DFT results

ZnBeGe₂N₄ (space group I4̄, #82) was studied in HSE06, where its E_form equals -0.4 eV/atom.
L12 ScPd3 (space group Pm-3m) was studied in r2SCAN, where its bulk modulus K equals 159 GPa.
LiGe2Te3 (space group C2/m) was studied in r²SCAN+rVV10, where its mass density equals 5.20 g/cm^3, its E_hull (compound itself excluded from the hull) equals 46 meV/atom and its atomization energy per atom equals 3.16 eV/atom.
NiZn₁₅Sn₁₆Sb₃₂ (space group P4̄, #81) (spin-restricted) was studied in HSEsol, where its calculated band gap equals 0.0 eV.
CdBe₂Se₃ (space group Fdd2, #43) was studied in r2SCAN, where its mass density equals 4.96 g/cm^3, its E_hull (compound itself excluded from the hull) equals 51 meV/atom and its atomization energy per atom equals 3.54 eV/atom.
Sr₅Bi₃ (space group P6₃/mcm, #193) was studied in PBEsol, where its mass density equals 5.96 g/cm^3, its E_hull (compound itself excluded from the hull) equals -37 meV/atom and its DOS at the Fermi level equals 0.17 per eV per atom. As measured, it has a density of 5.77 g/cm³ (Mn5Si3 type, X-ray diffraction).
YMnIr (space group Imma, #74) was studied in r2SCAN, where its E_form equals -0.7 eV/atom.
Within r²SCAN+rVV10, the (010) surface of Tl2SeS (space group Fmmm) is found to have a surface energy γ of 0.3 J/m^2.
Within r2SCAN, Ti3ZnO (space group Pm-3m) is found to have a net spin moment of 0.0 μB per atom.
Na2CuTaSe4 (space group P-42m) was studied in r2SCAN, where its cell volume per atom equals 36 Å³ per atom.
HgAsP (space group R3m, #160) was studied in r²SCAN+rVV10, where its mass density equals 6.85 g/cm^3, its E_hull (compound itself excluded from the hull) equals 63 meV/atom and its atomization energy per atom equals 2.39 eV/atom.
Within r²SCAN+rVV10, Pb2Ti3O8 (space group C2/m) (remark: no self-trapped carrier was found) is found to have an energy gain upon hole self-trapping of 0.00 eV.
Within r²SCAN+U, V₂O₅ (space group P3̄m1, #164) is found to have an E_form of -2.2 eV/atom. In the lab, V2O5 (Pmmn) shows a formation enthalpy of -380.6 kcal/mol (298 K).
Within r²SCAN+rVV10, the (221) surface of ScNi (space group Pm-3m) (no spin) is found to have a surface energy γ of 1.8 J/m^2.
Bi₇NbSi₈O₂₈ (space group P1, #1) was studied in r2SCAN (remark: the magnetic order is undecided), where its net spin moment equals 0.0 μB per atom.
Within r²SCAN+rVV10, zinc-blende SnC (space group F4̄3m, #216) is found to have a net spin moment of 0.0 μB per atom.